According to r2SCAN, LiCuAl (space group P$\bar{6}$2m, hexagonal) has a formation energy of -0.17 eV per atom. According to r2SCAN, VBeAl2 (space group I4/mmm) has a formation energy of -0.14 eV per atom.